First-principles data

DFT (r2SCAN) gives Ni2TiO4 in P4122 an enthalpy of formation of -2.03 eV/atom.
DFT (r2SCAN) gives Er2PbC in P6_3/mmc a B0 of 85 GPa.
DFT (r2SCAN) predicts that Lu2Ru2O7 in Fd-3m has a mean atomic volume of 11.5 Å³/atom.
DFT (r2SCAN) predicts that the (10-14) surface of ZrTaC2 in R-3m has an E_ads(H) from r2SCAN of -0.02 eV, a ΔE_ads(OH) at the r²SCAN level of -0.659 eV and a r2SCAN adsorption energy of H relative to that of OH of 0.64 eV.
DFT (r2SCAN) predicts that a (11-21)-oriented surface of Hf2Fe3Si in P6_3/mmc has a surface energy per unit area of 2.62 J/m^2.
DFT (r2SCAN) predicts that La3Ni4Si4 in Immm has an elastic shear modulus of 42 GPa and a modulus of elasticity of 113 GPa.
r2SCAN+U predicts that Ni2Mn3O8 in P6_3mc has a mass density of 5.18 g/cm3 and a signed distance to the hull of all other phases (positive above) of 54 meV atom⁻¹.
r2SCANh predicts that magnesium boron nitride in P6_3/mmc has a magnetization M of 0.00 Bohr magnetons per atom.
B3LYP predicts that Ba8Sr7CaBi8In8O48 in P1 has a mass density of 7.05 g/cm3 and a signed distance to the hull of all other phases (positive above) of 14 meV atom⁻¹.
r2SCAN+rVV10 gives PtSiSb in Pbca a mass density of 9.88 g/cm3, a signed distance to the hull of all other phases (positive above) of -24 meV atom⁻¹ and a cohesive energy per atom of 5.10 eV/atom.
r2SCAN+rVV10 predicts that Hf4CdIn10Al in P4mm has a magnetization M of 0.00 Bohr magnetons per atom.
In experiments on Cu2HgSnTe4 (I-42m), the density is 6.7539 g/cm³ (tetragonal, calculated from lattice parameters, X-ray diffraction). DFT (r2SCAN) gives stannite Cu2HgSnTe4 a mass density of 6.56 g/cm3, a signed distance to the hull of all other phases (positive above) of 0 meV atom⁻¹, a cohesive energy per atom of 2.76 eV/atom and a density of states at the Fermi energy of 0.03 per eV per atom.
DFT (r2SCAN) predicts that Mg2In2Te5 in P-3m1 has an enthalpy of formation of -0.70 eV/atom.
DFT (r2SCAN) gives a dilute Ge dopant in B19 MoIr in Pmma a ΔH_sol(Ge) of -0.14 eV, a ΔH_sol(Ge) at saturation of 0.21 eV and a Ge-induced volume change per dopant atom of 0.5 Å³.
DFT (r2SCAN) gives α-NaFeO2-type SrHfN2 a conduction-band density of states effective mass of 0.77 m_e, a density of states effective mass of holes mdh of 0.94 m_e, a minimum energy separation to the next conduction band for states near the CBM of 4.58 eV, a lightest principal electron mass of 0.28 m_e, an effective electron mass mn* in the direction of largest mass of 0.30 m_e and an energy of the lowest opposite-spin conduction state above the conduction band minimum of 0.00 eV.
DFT (r2SCAN) gives Lu2ZrO5 in Cmcm a mean atomic volume of 14.9 Å³/atom.
r2SCAN+rVV10 gives NH4PbBr3 in Pnma an enthalpy of formation of -0.74 eV/atom.
r2SCAN+rVV10 predicts that Ti5AgSn3 in P63/mcm has an elastic shear modulus of 68 GPa and a modulus of elasticity of 171 GPa.
DFT (r2SCAN) predicts that Er2Rh3Ge in R-3m has a mass density of 11.49 g/cm3, a signed distance to the hull of all other phases (positive above) of -12 meV atom⁻¹ and a density of states at the Fermi energy of 0.52 per eV per atom.
DFT (r2SCAN) gives ScZrMnCo3 in R3m a theoretical electronic band gap of 0.00 eV.
derived from r2SCAN, and from the RPA on the lowest face (on RPBE's orbitals, with r2SCAN's relaxation) gives Sr2AgZn in Amm2 a Rice–Thomson ratio μb/γ (b = atomic spacing, γ = RPA surface energy) of 7.7.
DFT (r2SCAN) predicts that the (110) surface of PdPt7 in Fm-3m has a WF of 5.32 eV.
r2SCAN+rVV10 gives Sb(TeO3)Cl in Pnma a mean atomic volume of 18.1 Å³/atom.
DFT (r2SCAN) gives a (3 1 1)-oriented surface of ZnAl3 in Pm-3m a WF of 4.33 eV.
DFT (r2SCAN) predicts that a (1 0 0)-oriented surface of BaPtGe3 in I4mm has a WF of 3.66 eV.
DFT (r2SCAN) gives tungsten mononitride in Fm-3m a magnetization M of 0.00 Bohr magnetons per atom.
DFT (r2SCAN) gives TiNb2N in P4/nmm an elastic shear modulus of 48 GPa and a modulus of elasticity of 134 GPa.
a fit to the RPA's screening (on r2SCAN's bands) predicts that Al4SiO8 in C2/m has a reciprocal screening length of 1.47 Å⁻¹.
DFT (r2SCAN) predicts that GdRhIn in P-62m has a mass density of 9.67 g/cm3, a signed distance to the hull of all other phases (positive above) of 9 meV atom⁻¹, a cohesive energy per atom of 4.75 eV/atom and a density of states at the Fermi energy of 0.60 per eV per atom.
r2SCAN+U gives Na3MoO4 in Pmn2_1 a mass density of 3.07 g/cm3 and a signed distance to the hull of all other phases (positive above) of 60 meV atom⁻¹.
r2SCAN for the defects, against the other code's G0W0 band edges gives lanthanum gallium garnet in Ia-3d a p-type doping limit above the G0W0 VBM of 1.47 eV and an n-type Fermi-level limit below the G₀W₀ conduction band edge of 0.14 eV.
DFT (r2SCAN) gives a (10-10)-oriented surface of CdZn4Te5 in P3m1 a surface energy per unit area of 0.25 J/m^2.